DFT results

Within r²SCAN, SrZnSn3 (#107) is found to have a C_abs/V of a small sphere in water (400–700 nm) of 10 μm²/μm³ and a C_abs/V of a small sphere in water (700–1350 nm) of 4.4 μm²/μm³.
La4RuPt (#15) was studied in r²SCAN, where its C_abs/V of a small sphere in water (400–700 nm) equals 16 μm²/μm³ and its C_abs/V of a small sphere in water (700–1350 nm) equals 7.6 μm²/μm³.